Simulation summary

With optB88-vdW//r²SCAN+rVV10, we obtain for the reaction O-H* + HfCp(OMe)3 → O-Hf(C5H5)(OMe)2* + MeOH (HfCp(OMe)3 = (cyclopentadienyl)trimethoxohafnium) at a full inhibitor layer of bis(dimethylamino)dimethylsilane (bound by SiMe2(NMe2)2 + H* → SiC4H12N* + C2H7N; 2.1 per nm²), less one molecule per cell, on amorphous SiO₂ with 4.1 OH/nm² (1.45 nm² cell) (remark: not checked against measurements; one patch of a glass that a learned potential made; the reference layer relaxed to a lower form; the slab has a lower form) a saddle-point energy relative to the isolated reactants of -0.86 eV, a reaction barrier from the adsorbed state of 0.29 eV, a shift of the transition-state energy by the inhibitor, inhibited less uninhibited surface, each at its best site of 0.41 eV, a reaction energy from the separated reactants to the adsorbed products of -1.16 eV and an overall reaction energy, separated reactants to separated products of -0.73 eV.